CH2OH adsorbed on Al/Co-terminated CoAl(110) | rev-vdW-DF2 | minimum adsorbate–surface C–Co distance: 2.00 angstrom | minimum adsorbate–surface C–Al distance: 2.41 angstrom | minimum adsorbate–surface H–Co distance: 1.70 angstrom | minimum adsorbate–surface O–Al distance: 1.99 angstrom | r_max(C–H), adsorbate-internal bonds: 1.19 angstrom | d_C–O of the adsorbed species: 1.54 angstrom